Computed values

According to PBEsol ΔSCF on r2SCAN+rVV10 geometries, a surface Ta atom (bonded to 5 N, and to As of the adsorbate; 0.6 Å below the adsorbate-free surface's top heavy atom) beside intact adsorbed AsH3 on distorted cubic TaN(100) without adsorbates (adsorption density 0.65 nm⁻²) (remark: its lab check passed, but had no case like this; the thin slab distorts; the surface is metastable, as it has a lower form; the slab is probably too thin, so it may be 0.4 eV off; at best metastable, as a reacted form is lower) has a core-level Ta 4f7/2 binding-energy shift (relative to the substrate's own line) of -0.24 eV.
According to r2SCAN-D4//ωB97X-D3(BJ), the protolytic elimination of CH3CHCH2 from Mo(CH2CHCH2)4 + HI to form Mo(CH2CHCH2)3I in the gas phase (remark: the same calculation in ωB97M-V missed its lab check on activation energies) has a transition-state enthalpy at 298 K (relative to the separated reactants, singlet path, step 1 of 2) of 25.5 kJ/mol.
At the DD-PBE0 on HSE06 geometries level, a manganese-for-silicon substitution (Mn_Si) in 3C-carborundum in F-43m (3C polytype, charge -1, spin 2, about Cs symmetry, nucleus: C with 3 Si at 1.83 to 1.86 Å and 1 Mn at 2.01 Å, 2.01 Å from the atom with the most spin) shows an isotropic ¹³C hyperfine coupling a of -9.91 MHz, an axial ¹³C hyperfine coupling b (A∥ = a + 2b) of -1.35 MHz and a net spin on the atom (in its Voronoi cell) of -0.023 electrons.
According to ωB97M-V//ωB97X-D3(BJ), the gas-phase ligand exchange Ta((CH3)3CN)(N(CH3)2)3 + SiH2Cl2 → Ta((CH3)3CN)(N(CH3)2)2Cl + SiH2ClN(CH3)2 has a Eckart tunneling factor at the highest transition state (100 °C) of 1, a Eckart tunneling factor at the highest transition state (200 °C) of 1, a Eckart tunneling factor at the highest transition state (300 °C) of 1 and a Eckart tunneling factor at the highest transition state (400 °C) of 1.
At the hybrid DFT (HSE06) level, a copper–nitrogen defect pair (Cu_i–N_O) in sapphire (aluminium oxide) (charge +3, spin 3/2, about C1 symmetry, nucleus: O with 4 Al at 1.90 to 2.12 Å and 1 Cu at 1.91 Å, 2.73 Å from the atom with the most spin) shows a net p spin on the atom (in its PAW sphere) of 0.151 electrons.
At the LC-ωPBE-D3(BJ)/SMD//B3LYP-D4 level, aqueous HF attack breaking the Si-O bond of Si(CF3)(OH)2-OSiH3 (cluster model of a low-k dielectric film or a silane monolayer) (3 added explicit waters, c(etchant) = 1 mol/L, associative path instead of the lowest path located) (remark: this method missed its lab check) shows a Gibbs energy barrier at 25 °C (largest rise from the reactants or any minimum reached first) of 37.6 kJ/mol.
At the hybrid DFT (HSE06) level, an O vacancy with added H near the interface of amorphous HfO2 on amorphous Al2O3 (1.9 Å into the amorphous Al2O3 from interface 1) (remark: one site in one model; a lower structure may be missing; the passivant doesn't stay bonded at the defect; not checked against measurements) shows a binding energy (positive if bound) relative to a free H atom (charge +2 before and after) of 0.81 eV, a binding energy (positive if bound) relative to a free H atom (Fermi level at the VBM of amorphous HfO2) of 5.48 eV and a binding energy (positive if bound) relative to a free H atom (Fermi level at mid-gap of amorphous HfO2) of 2.70 eV.
According to B3LYP-D4/C-PCM, Si–Si bond cleavage by water in the Si cluster model Si(SiH3)F2-SiH3 in the aqueous phase (etchant at 1 mol/L, no additional explicit waters, direct adduct-free path) (remark: this method missed its lab check) has a Gibbs energy rise at 25 °C (between the two points that set ωB97M-V's barrier) of 155.9 kJ/mol.
At the hybrid DFT (HSE06) level, the O-for-N substitution at a threefold N bonded to two Ga and one Al, close to the interface between Si3N4 and the polar faces of Al0.25Ga0.75N (depth 1.1 Å in the Al0.25Ga0.75N, N-polar (000-1) face against Si3N4, interface 2) (remark: one site in one model; not checked against measurements) shows a passivation reaction energy (negative if exothermic) exchanging atoms with O2 molecules and N2 molecules (Fermi level at mid-gap of Al0.25Ga0.75N) of -4.21 eV.
According to r2SCAN-D4//ωB97X-D3(BJ), the product complex for the gas-phase ligand-exchange reaction HfF4 + In(CH3)3 → Hf(CH3)F3 + In(CH3)2F (spin-zero state) (remark: not checked against measurements) has an enthalpy at 298 K relative to the separated reactants of -79.6 kJ/mol.
According to harmonic transition-state theory on r2SCAN+rVV10//rev-vdW-DF2, the reaction AlClF2* → AlF2* + Cl* on Al-terminated D023-ZrAl3(110) (remark: the same calculation in rev-vdW-DF2 missed its lab check on barriers) has a log10 of the forward rate constant in s⁻¹ (200 °C) of 9.0, a log10 of the forward rate constant in s⁻¹ (300 °C) of 9.7, a log10 of the forward rate constant in s⁻¹ (400 °C) of 10.2, a log10 of the backward rate constant in s⁻¹ (300 °C, per site at unit coverages) of 11.3 and a log10 of the reaction probability per collision from the gas (300 °C) of 0.0.
According to PBE0-D3(BJ)//ωB97X-D3(BJ), an oxidative-addition intermediate for Mo(C6H6)(CO)2(g) + CH4(g) → MoH(C6H6)(CH3)(CO)2(g) (multiplicity 1, old and new bonds coexisting, off-pathway) (remark: not checked against measurements) has an enthalpy at 298 K relative to the separated reactants of -42.6 kJ/mol.
According to DFT (LDA), antipolar orthorhombic (Pbca) Hf0.5Zr0.5O2 (clamped to the polar phase's (101) plane at 0% biaxial strain, in its own lowest orientation, one quasi-random Hf16Zr16O64 cell) (remark: not checked against measurements) has a calculated band gap of 3.98 eV.
According to BEEF-vdW on rescaled rev-vdW-DF2 geometries, inward migration of atomic hydrogen at the (100) surface of molybdenum (most weakly bound H adatom at a coverage of 15.1 atoms/nm² (12 per cell), the rest remaining adsorbed, from its most stable surface site to its most stable subsurface site within 2.15 Å of the surface) (remark: not checked against measurements) has an overall barrier (without zero-point energy) of 1.12 eV.
At the hybrid DFT (HSE06) level, a complex of one oxygen vacancy and added NH near the boundary between an amorphous SiO2 film and the underlying amorphous InGaZnO4 (atomistic model 2) (1.3 Å deep in a-InGaZnO4, measured from interface 2) (remark: one site in one model; shallow levels aren't counted; the passivant doesn't stay bonded at the defect; the defect moves or rebonds away from this site; includes a wider rearrangement of the stack; a more oxidized form may be more stable) shows a stable charge with the Fermi level at the VBM of amorphous InGaZnO4 of 6 e.
According to HSE06 on r2SCAN geometries, an O atom (bonded to 4 Zn; 2.87 Å from the defect) at an O vacancy (charge 0; the missing O was bonded to 4 Zn; nearest metals Zn at 1.6 Å, Zn at 1.8 Å, Zn at 1.8 Å, Zn at 2.2 Å and Zn at 2.7 Å) in a-In-Zn-O (cation ratio In:Zn = 1:5) (remark: such values missed their lab check; a learned potential made the glass; it may ionize in a larger cell) has a quadrupole coupling C_Q of ¹⁷O of -2.45 MHz.
According to binary-encounter-Bethe (BEB) theory on G0W0 levels//ωB97X-D3(BJ), gaseous SF2Cl (name: chlorodifluorosulfur) (remark: not checked against measurements) has a total electron-impact ionization cross section at 12 eV of 0.0881 Å², a total electron-impact ionization cross section at 15 eV of 0.861 Å², a total electron-impact ionization cross section at 20 eV of 2.46 Å², a total electron-impact ionization cross section at 30 eV of 5.21 Å², a total electron-impact ionization cross section at 50 eV of 7.82 Å² and a total electron-impact ionization cross section at 70 eV of 8.63 Å².
At the LAK on r2SCAN geometries level, Ce:MgZnO2 (Pmc2₁) at [Ce] = 6.6×10²⁰ cm⁻³, i.e. 3.12% of the Mg sites (ordered alloy supercell, periodic charge-neutral doping, pristine r2SCAN lattice constants, SOC not included) (remark: the same calculation in HSE06 missed its lab check) shows a calculated change in the band gap on doping (between the host-like band edges) of 0.004 eV.
According to r2SCAN + Landauer transport, manganese at the (001) twist boundary (Σ5) of fcc copper (dopant on Cu site, 3.13 dopant atoms/nm²) (remark: this method missed its lab check on pure metals' clean boundaries; what a magnetic solute adds depends strongly on the functional; may not be converged) has a specific resistance added to the clean boundary's of 0.072 fΩ m², a specific resistance of 0.230 fΩ m², a mean electron reflection probability of 20.3 % and a Landauer conductance per area of 0.8823 ×10¹⁵ S/m².
According to HSE06 ΔSCF on r2SCAN geometries, an O atom (neighbours Zn at 1.99 Å (which has 4 O), In at 2.14 Å (5 O), In at 2.23 Å (6 O), In at 2.34 Å (6 O)) in amorphous In-Ga-Zn oxide (In:Ga:Zn = 4:1:1) (defect-free, quenched sample 6) (remark: not checked against measurements; a learned potential made the glass) has a core-level O 1s binding-energy shift (relative to its element's mean in the defect-free film) of 0.03 eV.
At the DFT (r2SCAN) level, a Ga atom (bonded to 4 O; 3.72 Å from the defect) at an O vacancy (charge 0; the missing O was bonded to 3 Ga; nearest metals Ga at 1.4 Å, Ga at 1.5 Å, Ga at 2.8 Å, Ga at 3.4 Å and Ga at 3.6 Å) in a-Ga-Zn-O (cation ratio Ga:Zn = 2:1) (remark: not checked against measurements; a learned potential made the glass; includes a lasting rearrangement of the glass; with the core hole its sign may differ) shows an initial-state Ga 1s binding-energy shift (relative to its element's mean in the defect-free film) of -0.29 eV and an initial-state Ga 1s binding-energy shift (relative to the same atom without the defect) of -0.23 eV.
At the rev-vdW-DF2 level, the reaction SiH3N(CH3)2* → SiH2N(CH3)2* + H* on Si-terminated CoSi2(111) precovered with 1.3 iPr-amd per nm² (1.49 nm² cell, iPr-amd: N,N'-diisopropylacetamidinate) (remark: this method missed its lab check on clean surfaces' barriers; it may split as it lands) shows an activation barrier from the adsorbed reactant of 0.52 eV.
According to HSE06 on r2SCAN+rVV10 geometries, polar orthorhombic ZrO2 (space group Pca2_1) with 6.25% of the cations replaced by Ba and 12.5% by Ta (fully relaxed, one Zr26Ta4Ba2O64 SQS, uniform shift-across (SA) switching path through Pbcm, O passing through the cation planes) (remark: not checked against measurements) has a switching barrier of 102.0 meV per formula unit.
According to RPBE//rev-vdW-DF2, the reaction Si3H8* → SiH3SiH2* + SiH3* on Co/Si-terminated CoSi(100) precovered with 0.6 iPr-dad per nm² (1.56 nm² cell, iPr-dad: 1,4-diisopropyl-1,4-diazabutadiene) (remark: not checked against measurements; an adsorbate has partly split; an adsorbed state may be short-lived; it may split as it lands) has a reaction energy (each species adsorbed separately) of -0.55 eV.